We ran r2SCAN+rVV10 on polar orthorhombic (Pca21) Hf0.5Zr0.5O2 with Y on 12.5% of the cation sites and Mo on 6.25% of the cation sites (stress-free, one quasi-random Hf13Zr13Y4Mo2O64 cell) and found that its ECN of Y is 6.7, its average bond length of Y is 2.264 angstrom, its ECN of Hf is 6.6, its average bond length of Hf is 2.130 angstrom, its ECN of Zr is 6.5 and its average bond length of Zr is 2.141 angstrom.